DFT results

SrBaS2O8 in R-3 was studied in r²SCAN, where its computed smallest direct gap equals 6.721 eV.
Within r2SCAN+SOC, Pb4Se2TeS in Cm (remark: doubtful: it includes the strain energy of another functional's geometry) is found to have a formation energy of -0.57 eV per atom.
Within PBEsol, Al2AsPSe6Te2 in P1 (remark: doubtful) is found to have a hole mass (harmonic mean over directions) of 0.484 m_e.
Within r2SCAN+SOC, half-Heusler PtMgSb in F-43m is found to have a formation energy of -0.76 eV per atom.
VZr2Ti in F-43m was studied in PBEsol (remark: without LO-TO splitting), where its highest zone-center phonon frequency equals 207 cm⁻¹.
Within vdW-DF2, CdVI4 in C2/m is found to have a hole mass (harmonic mean over directions) of 2.054 m_e and a largest spin moment on one atom of 2.601 μB.
Within PBEsol, Pt3Cu2La in Cmmm is found to have a formation energy of -0.61 eV per atom.
Within r²SCAN, V2MgO5 in Cmcm is found to have a largest spin moment on one atom of 0.778 μB.
Within PBEsol, Pd2BaP4 in I4/mmm (cell parameters taken from BaNi2P4) is found to have a resistivity from phonons at 300 K (in the basal plane) of 27.41 μΩ cm, a resistivity from phonons at 300 K (along c) of 44.92 μΩ cm, an electron-phonon coupling constant λ of 0.370 and an electrons' mean free path at 300 K of 8.156 nm.
NaTaF6 (sodium hexafluorotantalate) in Fm-3m was studied in MS2, where its volume equals 18.7 Å³ per atom.
Within r²SCAN, Sn3Au2Sc3 in P-62m (cell parameters taken from Sc3Ir2Sn3) is found to have a density of states within about 0.2 eV of the Fermi level of 0.491 states/eV per atom.
Within rev-vdW-DF2, SbNO in Cc (-0.5% biaxial strain parallel to (001)) is found to have a computed smallest direct gap of 1.475 eV.